First-principles data

At the r2SCAN level, La2C2Cl [Imma] shows a cell volume per atom of 20.7 A^3/atom.

According to DD-r2SCANH with spin-orbit coupling, orthorhombic InCa₃P₃ [Pnma] has a lowest direct band-to-band transition energy minus band gap in DD-r2SCANH of 0.00 eV.

According to r2SCAN, YbHCl [P4/nmm] has a ρ_calc of 7.17 g/cm³, a decomposition energy (negative if stable) of -28 meV atom⁻¹ and a cohesive energy of the solid of 3.58 eV per atom. Experimentally, YbHCl (P4/nmm) has a density of 6.875 g/cm³ (PbFCl type (matlockite), single crystal, X-ray density, single-crystal X-ray diffraction).

According to r2SCAN, rhombohedral AlFe₃C [R3̄m] has a largest site-resolved magnetic moment of 2.13 μ_B, a volume magnetization μ0M of 0.00 T, a magnitude of the spin polarisation P at the Fermi energy of 0.0 % and an energy of the lowest non-ferromagnetic order relative to the ferromagnetic state of -82 meV per magnetic atom.

At the HSE06, with the vacuum from r2SCAN+rVV10 level, the (0001) surface of AlAsO3 [R-3] shows an IP_HSE06 of 6.37 eV and an EA (HSE06, most stable surface) of 1.28 eV.

At the r2SCAN level, tetragonal TcLaSi [P4/nmm] (rich: Si) shows a γ of the most easily formed face in its most favorable termination at the silicon-rich extreme of 0.41 J/m² and a work function Φ of the most stable surface in its lowest-energy termination (Si-rich limit) of 2.00 eV.

According to r2SCAN, the (101) surface of tetragonal PdPt₂Si [I4/mcm] has a WF of 5.27 eV.

According to r2SCAN, orthorhombic CeCa₂O₄ [Pbam] has a bulk modulus B0 of 112 GPa.

At the r2SCAN level, tetragonal GaCoLaGe₂ [I4mm] shows a cell volume per atom of 18.5 A^3/atom.

According to r2SCAN, tetragonal Pd₃GdP [P4/nmm] (remark: the magnetic order is undecided) has a magnetic moment of 1.43 Bohr magnetons per atom.

At the DD-r2SCANH with spin-orbit coupling level, SnOBr2 [C2/m] shows a lowest direct band-to-band transition energy minus band gap in DD-r2SCANH of 0.06 eV.

At the r2SCAN level, LiTaN2 [R-3m] shows a calculated minimum direct band gap of 2.26 eV.

According to r2SCAN, rhombohedral CoFe₄Si₅ [R3̄m] has a calculated bandgap energy of 0.00 eV.

At the r2SCAN level, orthorhombic AuPtZr [Cmcm] shows a formation enthalpy of -0.97 eV per atom.

According to r2SCAN+rVV10, the (010) surface of BaSrCaPt3 [Cmcm] has a WF of 1.93 eV.

According to r2SCAN, cubic Sn₂SrRaO₆ [Fm3̄m] has a magnetic moment of 0.00 Bohr magnetons per atom.

At the r2SCAN level, orthorhombic Li₂OHI [Pnma] shows a magnetic moment of 0.00 Bohr magnetons per atom.

At the r2SCAN level, the (211) surface of cubic AuPtBa₂ [Fm3̄m] shows a surface energy σ of 0.54 J/m².

According to VASP (PBEsol with hybrid band edges), InSe doped with cadmium (10^17.35 cm⁻³) and tellurium (10^20.5 cm⁻³) at a growth temperature of 650 °C and an anion share of 0.85 has a log₁₀(p/cm⁻³) of 1.038, a common logarithm of the compensating charge per cubic centimetre of 17.77, a log10 of the solubility limit in cm⁻³ of 18.29 and a supersaturation (μ − μ_sat) of -0.207 eV.

According to r2SCAN, the (111) surface of USi3 [Pm-3m] has a surface energy σ of 1.49 J/m².

At the r2SCAN+rVV10 level, the (11-21) surface of NaAlS2 [P3m1] (remark: perhaps lowered by a distortion) shows a surface energy σ of 0.19 J/m².

At the r2SCAN level, rhombohedral Zn₂₅NaS₂₅Cl [R3] shows a magnetic moment of 0.00 Bohr magnetons per atom.

At the r2SCAN level, tetragonal PdNaH [P4/mmm] shows a formation enthalpy of -0.23 eV per atom.

At the VASP (PBEsol, Makov-Payne) level, O3c vacancy with one Mg neighbor in HfO₂ under Δμ(O) = −2 eV shows a thermodynamic trap depth for the first electron of 0.669 eV, an effective correlation energy U of 0.572 eV and an EB of 1.79 eV.